Calculated properties

compound  symmetry  case  method  remark  result
pyrite-type SiP2  Pa-3  (100) surface, ending in P over Si  r2SCAN  -  surface energy 0.61 J/m^2
In2Si0.2Ge1.8O7  C2/m  randomly mixed alloy  r2SCAN  -  E_mix 0.9 meV/atom; solid-solution interaction parameter W 0.057 eV per shared site; density ρ 5.62 g/cm³; relative volume of mixing ΔV_mix/V_Vegard -0.2 %
CdZnO2  Pna21  (110) surface, ending in O over Zn, from the bulk band edges  r2SCAN  -  CBM depth below vacuum 5.54 eV
SrAg0.5Rh1.5Ge2  I4/mmm  randomly mixed alloy  r2SCAN  -  E_mix 63.1 meV/atom; solid-solution interaction parameter W 0.842 eV per shared site; density ρ 7.47 g/cm³; relative volume of mixing ΔV_mix/V_Vegard -0.3 %
IrGe  Pnma  neutral Ir vacancy, Ir-rich  r2SCAN  -  E_f 0.71 eV
monoclinic ZrO2  P21/c  tantalum–carbon defect pair (TaZr–CO)  PBE0  -  (+5/−1) level relative to the valence band maximum 3.08 eV
X2-Lu2SiO5  -  oxygen vacancy (VO), site 8f at 0.09 0.49 0.14  r2SCAN with HSE06 band edges  further charges may be stable  emission FWHM at 300 K for electron capture in charge state +1 0.77 eV
monoclinic HfO2  P21/c  Ba on Hf's site next to Ta on Hf's site  HSE06  shallow levels aren't counted  lowest stable charge state -3 e
tetragonal In2AsP  P-4m2  arsenic self-interstitial (As_{i})  r2SCAN+rVV10 with HSE06 band edges  -  number of unpaired electrons in the +1 charge state 0.00; number of unpaired electrons in the 0 charge state 1
monoclinic InSb2S4F  C2/m  (20-1) slab, outermost layer S, subsurface Sb, from the bulk band edges  HSE06  -  CBM depth below vacuum 3.76 eV
alpha-Al2O3  -  fluorine dopant on an oxygen site (FO)  PBE0  -  (+1/−1) level relative to the valence band maximum 7.90 eV
tetragonal CuPd4Sr2Sb3  P-4m2  neutral antimony vacancy (VSb), site 2g at 0 0.5 0.87, Sb-rich  r2SCAN  -  E_f 2.52 eV
triclinic Rb2In2Te6O16  P-1  antisite indium on the rubidium sublattice (InRb)  r2SCAN with HSE06 band edges  further charges may be stable  (+2/+1) level relative to the valence band maximum 1.63 eV; (+2/+1) level's depth below the conduction band minimum 2.68 eV; (+1/0) level relative to the valence band maximum 1.74 eV; (+1/0) level's depth below the conduction band minimum 2.57 eV
half-Heusler SnCoTa  -  (100) slab, outermost layer half a plane of Co, subsurface TaSn, from the bulk band edges  r2SCAN  -  CBM depth below vacuum 3.23 eV
Sc5SeS4  Immm  (001) surface, ending in half a plane of ScSe over S  r2SCAN  -  mean in-plane tensile surface stress 1.6 N/m
Ca2B6O11  P21/c  -  r2SCAN  -  theoretical band gap 6.31 eV